DFT results

PdAu2Al2 (space group Cmc2_1, orthorhombic) was studied in r²SCAN, where its C44 equals 25.6 GPa, its C55 equals 44.3 GPa and its C66 equals 27.0 GPa.

Within r²SCAN+rVV10, Sr2PdBi3 (space group Pmm2) is found to have an enthalpy of formation of -0.68 eV/atom.

Cs3HSe2O8 (space group C2/c, monoclinic) was studied in r²SCAN, where its C11 equals 31.2 GPa, its C12 equals 11.7 GPa, its C13 equals 15.6 GPa, its C22 equals 32.9 GPa, its C23 equals 18.0 GPa and its C33 equals 36.7 GPa.

Within r²SCAN+rVV10, Rb3LiPu2S6 (space group C2/m) is found to have an electron effective mass for density of states calculations of 11 m₀, an effective density of states in the conduction band at 300 K of 8.9e+20 per cm³, a separation between the lowest conduction band and the next one of the same spin of 0.03 eV, an energy of the opposite-spin conduction band minimum above the CBM of 1.30 eV, a hole effective mass of 2.0 m₀ and a mh* (DOS) of 1.8 m₀.